First-principles data

compound, case, method, remark, In 3d BE shift vs. mean In BE of the defect-free film [eV]
a-InGaZnO4 at a low density of 5.53 g/cm³, "In atom (with a share of the trapped electrons; neighbours O at 2.21, 2.25, 2.30, 2.39 and 2.42 Å; nearest metal In at 2.87 Å; 2.76 Å from the defect) at interstitial H (charge -1; as a hydroxyl; nearest metals Ga at 2.3 Å, Zn at 2.6 Å, In at 2.8 Å, In at 2.8 Å and Zn at 2.9 Å)", LAK ΔSCF on r2SCAN geometries, "not checked against measurements; a learned potential made the glass; it may ionize in a larger cell; metals trap two of the electrons, and in HSE06 such forms are almost never as stable as charge +1; includes a lasting rearrangement of the glass; without the cell's charged background, about 0.2 eV higher per unit of positive charge", -0.66
In2O3 in the amorphous phase, "In atom (with a share of the trapped electrons; neighbours O at 2.11, 2.20, 2.21 and 2.22 Å; nearest metal In at 3.11 Å; 1.69 Å from the defect) at an O vacancy (charge 0; the missing O was bonded to 3 In; nearest metals In at 1.7 Å, In at 2.0 Å, In at 2.6 Å, In at 3.8 Å and In at 3.8 Å)", HSE06 ΔSCF on r2SCAN geometries, not checked against measurements; a learned potential made the glass; it may ionize in a larger cell, -0.31